First-principles data

formula, symmetry, system, functional, remark, substitution energy [eV]
rocksalt NbC, -, "sulfur substitutional on carbon, 1 in 27", PET-OMAD-S (machine-learned potential), -, 0.1
RhCo4Al5, #123, "copper substitutional on rhodium, 1 in 4", PET-OMat-S (machine-learned potential), -, 1.7
Cs2VF6, #225, "iron substitutional on vanadium, 1 in 4", BEEF-vdW, doubtful: it includes the strain energy of another functional's geometry, 3.5
Hf3TiBi2P2, #156, "germanium substitutional on bismuth (next to 6 Hf), 1 in 8", r2SCAN, -, -0.2
SrPd6Si4, #187, "platinum substitutional on palladium (12-fold site), 1 in 18", r²SCAN+SOC, doubtful: it includes the strain energy of another functional's geometry, -0.2
SrAl4O7, #15, "tellurium substitutional on aluminum (site 1 of 2), 1 in 8", HSE06, -, 8.8
Fe9PtNi2, P4/mmm, "Cu substituting for Fe (next to 8 Fe), 1 in 18", SOGGA, doubtful: it includes the strain energy of another functional's geometry, 0.4
Ca8BiSb5, I-4, "Sn substituting for Sb (site 1 of 2), 1 in 10", HSE06, doubtful: it includes the strain energy of another functional's geometry, 1.3
GaAl2BAs4, #160, "germanium substitutional on gallium, 1 in 4", optB88-vdW, doubtful: it includes the strain energy of another functional's geometry, 1.4
Ti2GaC MAX phase, P63/mmc, "Ge substituting for C, 1 in 8", r2SCAN, -, 4.2
Fr2AgGaF6, #225, "cadmium substitutional on gallium, 1 in 4", r2SCAN, -, 3.1
pyrite-type PtN2, -, "nickel substitutional on platinum, 1 in 16", PBEsol, -, 0.2
Sn2Si3, #119, "germanium substitutional on tin (site 2 of 3), 1 in 12", r2SCAN, -, -0.2
La2SiO5, P21/c, "Sr substituting for La (7-fold site), 1 in 8", AM05, doubtful: it includes the strain energy of another functional's geometry, 3.9
BaCu2O2, #141, "boron substitutional on copper, 1 in 12", PBEsol, -, -0.7
Ba3NiN2O, #123, "chlorine substitutional on oxygen, 1 in 4", r²SCAN+rVV10, -, 1.4
Ti4O5, I4/m, "Nb substituting for Ti, 1 in 16", PET-MAD-S 1.6 (machine-learned potential), -, 1.3
Cr5Al8, #160, "gallium substitutional on aluminum (next to 9 Al and 3 Cr), 1 in 16", PBEsol, -, 0.2
Ta2NbCN2, #8, "hafnium substitutional on tantalum (site 2 of 4), 1 in 12", HSE06, -, 0.4
MgMoRh2, #123, "indium substitutional on magnesium, 1 in 8", r2SCAN, -, -0.3
Ba2SrTi3O9, #8, "potassium substitutional on barium, 1 in 4", PBEsol, -, 4.4
Nb2Cr3Al, #166, "indium substitutional on aluminum, 1 in 4", r²SCAN+rVV10, -, 1.8
UNi2Si2, Fmmm, "Ge substituting for Si, 1 in 12", PBEsol, -, 0.5
V2AlC MAX phase, #194, "palladium substitutional on aluminum, 1 in 8", LDA, doubtful: it includes the strain energy of another functional's geometry, 0.3
PdAu2Cu4Sn5, #156, "nickel substitutional on copper (site 1 of 4), 1 in 12", r2SCAN, doubtful, -0.5
Y4HfN5, #87, "boron substitutional on nitrogen (next to 2 Hf and 4 Y), 1 in 15", BEEF-vdW, -, 3.6
TaTi3Si2Ge2, #25, "molybdenum substitutional on tantalum, 1 in 4", vdW-DF3-opt2, doubtful: it includes the strain energy of another functional's geometry, 0.3
Ga2AlN3, #9, "manganese substitutional on aluminum, 1 in 6", r²SCAN+rVV10, doubtful: it includes the strain energy of another functional's geometry, 3.3
InGa3N2As2, #35, "carbon substitutional on nitrogen, 1 in 8", PBEsol, -, 1.4
beta-Ga2Se3, #9, "iridium substitutional on gallium (site 1 of 2), 1 in 12", mBEEF, doubtful: it includes the strain energy of another functional's geometry, 3.4
ZrNb3C3, R3m, "Ti substituting for Zr, 1 in 4", MACE-MPA-0 (machine-learned potential), -, -0.2
SrO6Br2, #9, "sulfur substitutional on oxygen (site 6 of 6), 1 in 24", PBEsol, -, 2.0